{"formula": "β-phase Si3N4 (0001) surface with areal densities of 6.0 NH2/nm² and 6.0 NH/nm²", "case": "band of the Si-N stretch of NH2 bonded to Si (mixed with the motion of the slab's own bonds; one mode per cell) at the reacting site after the step N-H* + HfCp(NMe2)3 → N-Hf(C5H5)(NMe2)2* + HNMe2, cell covering 1.5 square nanometres", "xc": "r2SCAN+rVV10", "remark": "not checked against measurements; the product may have lower forms", "IR band intensity per simulation cell (electric field along the surface normal) [km/mol]": 1.0}
{"formula": "S interstitial inside the layer of free-standing monolayer 2H-WS2", "xc": "rev-vdW-DF2", "charge state with the lowest formation energy at midgap E_F [e]": 0.00}
{"formula": "bixbyite In2O3", "sg": "Ia-3", "case": "Ge on In's site next to interstitial F, charge +1, spin 1/2, on the In site with 6 O at a mean 2.18 Å, about C1 symmetry, nucleus: In with 6 O at 2.10 to 2.37 Å, 2.37 Å from the atom with the most spin", "xc": "r2SCAN on HSE06 geometries", "remark": "a lower, rearranged state exists; the isotropic part lacks core polarization", "isotropic part of the ¹¹⁵In hyperfine interaction [MHz]": -38.2, "anisotropic ¹¹⁵In hyperfine interaction constant b (A∥ = a + 2b) [MHz]": -1.61}
{"formula": "W(110)/a-Al2O3/W(110) MIM structure with 6.2 added oxygen atoms per nm²", "case": "O atom (bonded to 2 Al at 1.79 to 1.93 Å and 2 W at 2.25 to 2.27 Å; 1.9 Å into the amorphous Al2O3 from the electrode's outer plane) in a stack", "xc": "PBEsol ΔSCF on r2SCAN geometries", "remark": "atoms' shifts narrowly missed their lab check; one small model of the interface; the stack has a lower, rebuilt form; the shift's zero is unsure by a few tenths of an eV", "O 1s binding energy shift relative to the average in amorphous Al2O3 at 3 to 5.5 Å from the metal [eV]": -0.80, "O 1s core-level shift in the initial-state approximation with respect to the mean line in the amorphous Al2O3 between 3 and 5.5 Å from the metal [eV]": 0.54, "screening contribution to the O 1s binding energy shift relative to the average at 3–5.5 Å from the metal in amorphous Al2O3 [eV]": -1.34}
{"formula": "GeCl3(OCH2CF3)(g) dissociating to GeCl3(g) and OCH2CF3(g)", "xc": "r2SCAN-D4//ωB97X-D3(BJ)", "remark": "not checked against measurements", "BDE(0 K) [eV]": 3.36}
{"formula": "the reaction CH2CCH2* → CH2CCH* + H* on Mo(321)", "xc": "rev-vdW-DF2", "remark": "not checked against measurements", "Δ_rE for separately adsorbed species [eV]": -0.77}
{"formula": "bare copper(111)", "case": "reaction RuO4 → RuO3* + O* at a full inhibitor layer of CF3COOH (bound by CF3COOH → C2O2F3* + ½ H2; 6.1 per nm²), less one molecule per cell,, 1.48 nm² supercell, gas pressure 10 Pa", "xc": "transition-state theory on r2SCAN+rVV10", "remark": "not checked against measurements; the inhibitors move aside, over an unknown barrier; the product can fall back, so it assumes a further step that takes 1 s; with estimated vibrations", "log10(net TOF / s⁻¹) at 150 °C, without competing reactions": -7.4, "log10(net TOF / s⁻¹) at 250 °C, without competing reactions": -5.8, "log10(net TOF / s⁻¹) at 350 °C, without competing reactions": -4.8}
{"formula": "gas-phase dissociation Ru(MeCp)(NH2)⁺ → Ru(NH2)⁺ + MeCp", "xc": "ωB97M-V//ωB97X-D3(BJ)", "remark": "not checked against measurements", "dissociation energy at 0 K [eV]": 4.86}
{"formula": "O-deficient, Pb-doped monoclinic ZrO2 (P21/c), 3.12% of cation sites holding Pb and 1.56% of O sites empty for charge neutrality", "case": "no applied stress, one SQS realization with cell contents Zr31PbO63", "xc": "DFT-r2SCAN", "ε_r^S (static, mean)": 20.7, "minimum principal value of the static relative permittivity tensor at fixed strain": 17.2, "intermediate principal component of the static permittivity tensor (clamped)": 22.0, "maximum principal value of the clamped static dielectric tensor (constant strain)": 23.0}
{"formula": "a free-standing (111) film of 10 cation layers cut from polar orthorhombic (Pca21) ZrO2", "case": "polar axis c, with 1 × (OH⁻ added on the positive face and H⁺ added on the negative face) per 46 Å² cell", "xc": "r2SCAN+rVV10", "remark": "not checked against measurements", "average bond length of 2-fold coordinated O at the positive polar surface [Å]": 2.03, "average q_Bader of O bound to 2 cations (P+ face) [e]": -1.28, "average bond length of 3-fold coordinated O at the positive polar surface [Å]": 2.19, "average q_Bader of O bound to 3 cations (P+ face) [e]": -1.33, "average bond length of 4-fold coordinated O at the positive polar surface [Å]": 2.20, "average q_Bader of O bound to 4 cations (P+ face) [e]": -1.35}
{"formula": "4H-carborundum", "sg": "P6_3mc", "case": "Al_Si-H_i, 4H polytype, charge 0, Cs symmetry, local vibrational mode: the 2nd highest of 4, a bend or wag of H across its bond to C", "xc": "DFT-r2SCAN", "KE(defect H)/KE(mode)": 0.88, "kinetic energy fraction of the mode localized on a C neighbor at 1.10 Å from the defect H": 0.09, "KE(defect Al)/KE(mode)": 0.03, "angle between the c axis and the displacement of the defect H atom [degrees]": 62}
{"formula": "bare TiN(100) slab", "case": "reaction [CH3O]* + Ru(EtCp)2 → EtCp* + [CH3O]Ru(EtCp) (Ru(EtCp)2 = bis(ethylcyclopentadienyl)ruthenium) at a full inhibitor layer of trimethoxy(phenyl)silane (bound by SiPh(OMe)3 → SiC8H11O2* + CH3O*; 1.1 per nm²), 1.78 nm² supercell, gas pressure 10 Pa", "xc": "transition-state theory on rev-vdW-DF2//r2SCAN+rVV10", "remark": "not checked against measurements; no saddle was found; the products lie above the transition state; with estimated vibrations", "log10(net TOF / s⁻¹) at 150 °C, without competing reactions": -38.6, "log10(net TOF / s⁻¹) at 250 °C, without competing reactions": -30.6, "log10(net TOF / s⁻¹) at 350 °C, without competing reactions": -25.2}